Simulation summary

When Ni on B's site in BN [F-43m] (charge +1, spin 1, about Cs symmetry, nucleus: B with 4 N at 1.55 to 1.56 Å, 2.63 Å from the atom with the most spin, mean of 3 alike) is calculated with PBEsol on HSE06 geometries, the isotropic ¹¹B hyperfine coupling constant is 1.22 MHz, the ¹¹B anisotropic hyperfine constant b (A∥ = a + 2b) is 0.95 MHz, the nuclear quadrupole coupling constant of ¹¹B is 0.38 MHz and the integrated spin magnetization in the atom's Voronoi volume is 0.005 electrons.